Simulation summary

W [Pm-3n], Zr migration by the vacancy mechanism, on W's site, paired with a vacancy of W
functional: PBEsol on r2SCAN geometries
remark: not checked against measurements
diffusion barrier along [100]: 3.65 eV
upper bound on the migration barrier for three-dimensional diffusion: 3.86 eV
E_saddle,max (solute hops) − E_min (solute–vacancy pair): 0.14 eV
Eb(solute–vacancy), with Eb > 0 for attraction: 0.73 eV